DFT results

crystal & space group & case & functional & electron affinity [eV] \\
\hline
thortveitite-type scandium digermanate (110) & - & slab thickness = 15.4 Å & TM & 3.2 \\
rhombohedral YSr₂SbO₆ (11-20) & R-3 & slab thickness = 11.7 Å & rVV10 & 3.4 \\
tetragonal ordered Rb₀.₅Li₀.₅Br (001) & P4/nmm & slab thickness = 9.6 Å & PBEsol & 1.8 \\
orthorhombic ordered PbSe₀.₈Te₀.₂ (010) & Immm & slab thickness = 9.3 Å & BEEF-vdW & 3.9 \\